DFT results

DFT (r2SCAN) gives Zr3SnN2 in P63/mmc a reflectivity for light of wavelength 450 nm of 56 %, a reflectivity for light of wavelength 550 nm of 63 %, a reflectivity for light of wavelength 633 nm of 64 % and a reflectivity for light of wavelength 650 nm of 63 %.
DFT (r2SCAN) predicts that Sc3ZrRu2 in P4/mmm has a reflectivity for light of wavelength 450 nm of 45 %, a reflectivity for light of wavelength 550 nm of 49 %, a reflectivity for light of wavelength 633 nm of 54 % and a reflectivity for light of wavelength 650 nm of 53 %.
DFT (r2SCAN) predicts that Ag4InGa4 in P42/nmc has a reflectivity for light of wavelength 450 nm of 73 %, a reflectivity for light of wavelength 550 nm of 74 %, a reflectivity for light of wavelength 633 nm of 74 % and a reflectivity for light of wavelength 650 nm of 74 %.
DFT (r2SCAN) predicts that Am2Pd2Zn in Immm has a reflectivity for light of wavelength 450 nm of 50 %, a reflectivity for light of wavelength 550 nm of 52 %, a reflectivity for light of wavelength 633 nm of 54 % and a reflectivity for light of wavelength 650 nm of 55 %.
DFT (r2SCAN) predicts that V4GaC2Sb in P-6m2 has a reflectivity for light of wavelength 450 nm of 47 %, a reflectivity for light of wavelength 550 nm of 58 %, a reflectivity for light of wavelength 633 nm of 53 % and a reflectivity for light of wavelength 650 nm of 54 %.
DFT (r2SCAN) gives NiRhSi in Pnma a reflectivity for light of wavelength 450 nm of 42 %, a reflectivity for light of wavelength 550 nm of 49 %, a reflectivity for light of wavelength 633 nm of 52 % and a reflectivity for light of wavelength 650 nm of 52 %.
DFT (r2SCAN) predicts that Zn8Al in I4/mmm has a reflectivity for light of wavelength 450 nm of 74 %, a reflectivity for light of wavelength 550 nm of 90 %, a reflectivity for light of wavelength 633 nm of 96 % and a reflectivity for light of wavelength 650 nm of 96 %.
DFT (r2SCAN) gives TiRh4Zn2Si in P4/mmm a reflectivity for light of wavelength 450 nm of 54 %, a reflectivity for light of wavelength 550 nm of 53 %, a reflectivity for light of wavelength 633 nm of 49 % and a reflectivity for light of wavelength 650 nm of 49 %.
DFT (r2SCAN) gives Ca2YMg9 in R-3m a reflectivity for light of wavelength 450 nm of 68 %, a reflectivity for light of wavelength 550 nm of 66 %, a reflectivity for light of wavelength 633 nm of 64 % and a reflectivity for light of wavelength 650 nm of 65 %.
DFT (r2SCAN) predicts that Y3CuAg2 in P4/mmm has a reflectivity for light of wavelength 450 nm of 35 %, a reflectivity for light of wavelength 550 nm of 39 %, a reflectivity for light of wavelength 633 nm of 52 % and a reflectivity for light of wavelength 650 nm of 54 %.
DFT (r2SCAN) predicts that Ba3Au2In7 in R-3m has a reflectivity for light of wavelength 450 nm of 59 %, a reflectivity for light of wavelength 550 nm of 61 %, a reflectivity for light of wavelength 633 nm of 65 % and a reflectivity for light of wavelength 650 nm of 65 %.
DFT (r2SCAN) gives La2Ru12Si7 in P-6 a reflectivity for light of wavelength 450 nm of 51 %, a reflectivity for light of wavelength 550 nm of 57 %, a reflectivity for light of wavelength 633 nm of 56 % and a reflectivity for light of wavelength 650 nm of 56 %.
DFT (r2SCAN) predicts that Ru2Si in I4/mmm has a reflectivity for light of wavelength 450 nm of 61 %, a reflectivity for light of wavelength 550 nm of 59 %, a reflectivity for light of wavelength 633 nm of 61 % and a reflectivity for light of wavelength 650 nm of 61 %.
r2SCAN+rVV10 gives La2IrTe in R3m a reflectivity for light of wavelength 450 nm of 44 %, a reflectivity for light of wavelength 550 nm of 39 %, a reflectivity for light of wavelength 633 nm of 40 % and a reflectivity for light of wavelength 650 nm of 40 %.
DFT (r2SCAN) gives La2Ni2Ga in P4/mbm a reflectivity for light of wavelength 450 nm of 57 %, a reflectivity for light of wavelength 550 nm of 57 %, a reflectivity for light of wavelength 633 nm of 56 % and a reflectivity for light of wavelength 650 nm of 56 %.
DFT (r2SCAN) predicts that CoRh2Al4 in P4/mmm has a reflectivity for light of wavelength 450 nm of 49 %, a reflectivity for light of wavelength 550 nm of 50 %, a reflectivity for light of wavelength 633 nm of 55 % and a reflectivity for light of wavelength 650 nm of 55 %.